MgZnSe2 [P3m1], neutral Zn vacancy (site 1 of 3), 36-atom cell by SCAN => total spin magnetic moment of the cell 2 μ_B, largest local magnetic moment (spin contribution) 0.299 μ_B
SnSSe [P3m1, #156], Nb replacing Sn (site 2 of 2), dopant: Nb, 25% by DFT (LDA) (remark: doubtful) => total spin magnetic moment of the cell 0.008 μ_B, largest local magnetic moment (spin contribution) 0.004 μ_B